First-principles data

orthorhombic Na<sub>3</sub>HF<sub>2</sub> (Immm), under uniaxial strain of +1.6% in the [001] direction | r²SCAN | static dielectric constant κ 5.8
monoclinic PtMgBaO<sub>3</sub> (C2/m) | GGA-PBEsol (remark: doubtful) | static dielectric constant κ 15.0